Computed values

Calculations on tetragonal SnIn4Au2 (#107) (-2.4% uniaxial strain along [001]) with r2SCAN meta-GGA yield a density of states within about 0.2 eV of the Fermi level of 0.420 states/eV per atom, an energy relative to the unstrained cell of 1.708 meV/atom and a uniaxial stress, positive in tension of -0.826 GPa. Experimentally, AlFe3 (Fm-3m) has an ordered moment of 1.46 μB (D03, for Fe, 298 K, A site, neutron diffraction). With HSEsol, we obtain for cubic AlFe3 (#225) a density of states within about 0.2 eV of the Fermi level of 0.611 states/eV per atom, a spin polarisation near the Fermi level of -62.45 % and a largest spin moment on one atom of 2.947 μB. With LDA+SOC, we obtain for orthorhombic Al3Ti2W (#38) a computed band gap of 0.0 eV. With r2SCAN meta-GGA, we obtain for triclinic AgNaI6 (#2) (-0.75% biaxial strain in the (001) plane) a volume of 44 Å³/atom. With vdW-DF, we obtain for monoclinic Al5Cu2NiRh2 (#8) a density of states within about 0.2 eV of the Fermi level of 0.401 states/eV per atom. With LAK, we obtain for MgGa (C2/m) (+1.6% uniaxial strain along [001]) (remark: doubtful: the cells may differ in a second way, such as a distortion that only some of them made, so their differences needn't come from the stated change) a density of states within about 0.2 eV of the Fermi level of 0.347 states/eV per atom and a mean Fermi velocity of 11.06 10⁵ m/s. Calculations on tetragonal MnCu4Te4 (#121) with SevenNet-0 (machine-learned potential) yield a volume of 24 Å³/atom. Calculations on tetragonal AgBGeSe4 (#82) with r2SCAN meta-GGA yield a volume of 23 Å³/atom. Calculations on tetragonal Ga2HgHf (#123) with DFT (PBEsol) yield an elastic Debye temperature of 243.4 K. Calculations on C4H5BrAtN3 (P-1) with rVV10 yield a lowest optical phonon at the zone centre (negative if imaginary) of 32.16 cm⁻¹. With rigid-ion Morse (force field), we obtain for trigonal SnMg4SiO8 (#156) (-1% uniaxial strain along [1-100]) (remark: doubtful: this method may have relaxed the cell to another structure than the given one) a volume of 12 Å³/atom. With TPSS, we obtain for cubic Pt6Ti2B (#225) a density of states within about 0.2 eV of the Fermi level of 1.287 states/eV per atom, a spin polarisation near the Fermi level of 62.10 % and a largest spin moment on one atom of 0.852 μB. Calculations on tetragonal Sn2InZn2 (#139) with DFT (PBEsol) (remark: without LO-TO splitting) yield a top optical phonon of 171 cm-1. Calculations on tetragonal CuSrSBr (#129) with r2SCAN meta-GGA yield an energy of formation of -1.4 eV/atom. With rVV10, we obtain for monoclinic VLiBr4 (#10) (spins 120° spiral) (remark: doubtful) an energy relative to the parallel start of 25.64 meV per V atom. Calculations on hexagonal AlB2N3 (#186) with DFT (PBEsol) yield an onset of strong absorption (10 per μm) of 5.221 eV, a reflectance at 589 nm of 15.28 %, a refractive index at 589 nm of 2.284, an extinction coefficient at 589 nm of 0.000, a refractive index at 193 nm of 2.887 and an extinction coefficient at 193 nm of 0.799.